NbB2 (P6/mmm), Be on Nb's site / DFT-r2SCAN / partial charge on beryllium from Bader analysis: 1.68 e / Be magnetic moment: 0 μ_B / relaxation volume: -3.0 Å^3 / d_min(Be-B): 2.05 Å / d_min(Be-Nb): 2.50 Å